hydroxylated α-cristobalite SiO$_2$(101) (single silanols, 4.9 OH/nm²), band of the bend of OH bonded to Si (mixed with the Si-O stretch of OH bonded to Si; motion of the slab's own bonds; 6 modes per cell) at the reacting site after the step O-SiMe3* + WF6 → O-WF5* + SiMe3F (earlier: SiMe3(NMe2) binds at O-H and loses NMe2 as HNMe2), 1.6 nm² per periodic cell
functional: r²SCAN+rVV10
remark: such values missed their lab check in r2SCAN+rVV10; the product may have lower forms
harmonic wavenumber (intensity-weighted mean): 881 cm-1
harmonic wavenumber with D in place of H: 702 cm-1